r²SCAN+rVV10 gives a gain peak (mostly the antisymmetric C-H stretch of CH3 bonded to N) in the infrared difference spectrum (after less before, reacting groups only, field normal to the surface, 20 cm-1 line width) of the step O-H* + Mo(NMe2)4 → O-Mo(NMe2)3* + HNMe2 on Q³ α-cristobalite SiO<sub>2</sub>(101) surface (4.9 SiOH nm⁻²) (1.6 nm² per periodic cell) (remark: not checked against measurements; the product may have lower forms) a ΔI<sub>IR</sub> gained per cell (equal-height single line) of 5.6 km/mol.